First-principles data

When the aqueous conversion of [MoO2Cl2(OH)(H2O)]⁻ (distorted octahedral, singlet) to [MoO2Cl2(OH)]⁻ (square pyramidal, singlet) (balanced by liquid water) is calculated with PBE0-D3(BJ)/SMD//B3LYP-D4 with no outer waters (remark: not checked against measurements), the standard Gibbs energy change (ΔG°, 25 °C) is -5.1 kJ/mol. We ran r2SCAN+rVV10 on BCl3 adsorbed on a free monolayer of h-BN (coverage 0.74 per nm², intact) and found that its distortion energy of the surface on adsorption is 0.00 eV, its E(adsorbate in adsorbed geometry) − E(relaxed free adsorbate) is 0.00 eV, its interaction energy between the deformed adsorbate and the deformed surface is -0.36 eV, its nonlocal dispersion component of E_ads is -0.23 eV, its ΔZPE_ads is 0.01 eV and its maximum harmonic frequency of the adsorbate is 944 cm⁻¹. When the reaction O-H* + Hf(NMe2)4 → O-Hf(NMe2)3* + HNMe2 (Hf(NMe2)4 = tetrakis(dimethylamido)hafnium) at a full inhibitor layer of hexanethiol (bound by HexSH + OH* → C6H13S* + H2O; 4.2 per nm²), less one molecule per cell, on a-HfO2 (6.7 OH/nm²) (1.19 nm² slab cell, gas phase at 10 Pa) is calculated with transition-state theory on HSE06-D3(BJ)//r2SCAN+rVV10 (remark: not checked against measurements; an unconfirmed saddle; one patch of a glass that a learned potential made; the separated products may be too high; with estimated vibrations), the log₁₀ of the net reaction rate per surface site (s⁻¹) at 150 °C, side reactions ignored is -13.2, the log₁₀ of the net reaction rate per surface site (s⁻¹) at 250 °C, side reactions ignored is -12.1 and the log₁₀ of the net reaction rate per surface site (s⁻¹) at 350 °C, side reactions ignored is -11.4. When the complex formed by a B substitutional on Si and a P substitutional on Si in α-quartz silicon(IV) oxide (charge 0, atom: P with 4 O at 1.46 to 1.58 Å, part of the defect) is calculated with r2SCAN ΔSCF (remark: such values missed their lab check, which had only other elements), the P 2p core-level binding energy shift relative to substitutional P on the Si site in charge state +1 is -2.40 eV, the initial-state term of ΔEB(P 2p) (reference: P on the Si site, defect charge +1) is -2.39 eV and the final-state screening term in ΔEB(P 2p) relative to P_Si(q = +1) is -0.01 eV. We ran rev-vdW-DF2 on a C5H5 overlayer on Al-terminated Al3Ta(110) (periodic surface cell of 1.4 square nanometres) (remark: not checked against measurements; a forced packing, past saturation) and found that its average formation energy per adsorbate at a coverage of 5.0 nm⁻², relative to gas-phase CH4 and H2 is 5.95 eV. When defect complex of an oxygen vacancy and an added hydrogen atom near the a-SiO2/a-InGaZnO4 heterointerface (model 2) (0.5 Å into the a-InGaZnO4 from interface 1) is calculated with r2SCAN (remark: one site in one model; includes a wider rearrangement of the stack; a lower structure may be missing; the passivant doesn't stay bonded at the defect; not checked against measurements), the ΔE_pass relative to H2 molecules, EF at mid-gap of a-InGaZnO4 (negative = exothermic) is -1.26 eV. When CuCl + AlH(CH3)2 → CuH + Al(CH3)2Cl (gas-phase ligand exchange) is calculated with PW6B95-D3(BJ)//ωB97X-D3(BJ) (remark: not checked against measurements), the enthalpy of the singlet transition state for step 1 of 2 relative to the separated reactants at 298 K is -135.9 kJ/mol. We ran HSE06 on r2SCAN geometries on an O atom (neighbours Ga at 1.82 Å (which has 4 O), Ga at 1.89 Å (3 O), Ga at 1.93 Å (5 O); 2.98 Å from the defect) at an O vacancy holding one H (charge 0; as H on metal; the missing O was bonded to 2 Ga and 2 Zn; nearest metals Ga at 1.6 Å, Ga at 1.7 Å, Zn at 2.1 Å, Zn at 2.4 Å and Zn at 2.9 Å) in amorphous oxide of Ga and Zn in the atomic ratio 1:1 (remark: not checked against measurements; a learned potential made the glass; this form is never the stable one in HSE06) and found that its one-third of the trace of the ¹⁷O hyperfine tensor is -29.4 MHz, its smallest-magnitude principal value of the ¹⁷O hyperfine tensor is -21.8 MHz, its ¹⁷O HFC tensor principal value of intermediate magnitude is -21.8 MHz and its principal value of A(¹⁷O) with the largest magnitude is -44.7 MHz. We ran r2SCAN+rVV10 on a stack of amorphous Al2O3 on SnO(001) (interface number 1) (remark: one small model of the interface; the same calculation in HSE06 missed its lab check) and found that its ΔEV = EV(SnO) − EV(a-Al2O3) is 2.33 eV and its conduction band minimum of amorphous Al2O3 relative to the SnO conduction band minimum is 1.97 eV. When phosphorus on an arsenic site at a coherent twin boundary (CTB) on (111) in boron monoarsenide (F-43m) (rotation twin, q = 0) is calculated with r2SCAN (VASP) (remark: not checked against measurements), the ΔE_seg (site adjacent to the fault plane, nearest position, negative = segregation favored) is 0.038 eV and the segregation energy at the lowest-energy site near the fault (negative = bound) is -0.002 eV. We ran ωB97M-V//ωB97X-D3(BJ) on the gas-phase dissociative ionization e⁻ + Ir(EtCp)(cod) → Ir(EtCp) + cod⁺ + 2 e⁻ (cod: 1,5-cyclooctadiene) (remark: not checked against measurements) and found that its thermochemical reaction threshold ΔE(0 K) is 13.74 eV. When gaseous AlMe2(NiPr2)⁺ (doublet, cation of: (diisopropylamido)dimethylaluminium) is calculated with ωB97X-D3(BJ), the Hirshfeld partial charge on aluminum is 0.60 e, the stockholder (Hirshfeld) charge on each methyl ligand is -0.11 e, the Hirshfeld charge on the diisopropylamido ligand is 0.62 e, the Hirshfeld spin population on the Al atom is 0.03, the Hirshfeld ρs per Me ligand is 0.02 and the Hirshfeld spin population on the diisopropylamido ligand is 0.94.